TiSi2 (space group Cmcm), interstitial F, most stable site, F taken from F2 gas
functional: RPBE on rescaled r²SCAN geometries
remark: not checked against measurements
E_sol (no ZPE): 0.74 eV
E_sol incl. r2SCAN ZPE: 0.78 eV